First-principles data

## Cu3NbO4(110) slab in I-42m
r2SCAN meta-GGA results
γ_surf: 0.23 J/m²

## SrPtSb-type BaPtAs(11-20) slab
r2SCAN meta-GGA results
γ_surf: 0.78 J/m²

## FeNi12Ga2Sb(101) slab in I4/mmm
r2SCAN meta-GGA results
γ_surf: 2.02 J/m²

## NaAgTa2O6 in C2/m, (001) surface
r2SCAN meta-GGA results
γ_surf: 0.71 J/m²

## BiCdO2Cl(100) slab in P21/m
r2SCAN+rVV10 results
γ_surf: 0.50 J/m²

## SrIr2Si2(001) slab in P4/nmm
r2SCAN meta-GGA results
γ_surf: 1.22 J/m²

## C16H17O2N(010) slab in P21
r2SCAN+D4 results
γ_surf: 0.11 J/m²

## Pt4CuAl in Cmmm, (010) surface
r2SCAN meta-GGA results
γ_surf: 1.69 J/m²